{"compound": "CoAgCu3", "space_group": "I4mm", "system": "+0.8% biaxial strain in the (001) plane", "method": "DFT (PBEsol)", "density of states within about 0.2 eV of the Fermi energy [states/eV per atom]": 0.702, "spin polarisation in the vicinity of the Fermi level [%]": -60.79, "maximum local spin moment [μB]": 1.556, "strain energy [meV per atom]": 0.651, "direction-averaged in-plane stress σip (positive for tension) [GPa]": 1.034}
{"compound": "CrNiTe2", "space_group": "R3m", "method": "DFT (PBEsol)", "density of states within about 0.2 eV of the Fermi energy [states/eV per atom]": 0.810, "average electron speed at the Fermi level [10⁵ m/s]": 3.472, "spin polarisation in the vicinity of the Fermi level [%]": 51.28, "maximum local spin moment [μB]": 3.237}
{"compound": "PbSi4C4Sn", "space_group": "P3m1", "method": "rSCAN", "density of states within about 0.2 eV of the Fermi energy [states/eV per atom]": 0.157}
{"compound": "bcc In", "method": "LAK", "density of states within about 0.2 eV of the Fermi energy [states/eV per atom]": 0.497, "average electron speed at the Fermi level [10⁵ m/s]": 14.26}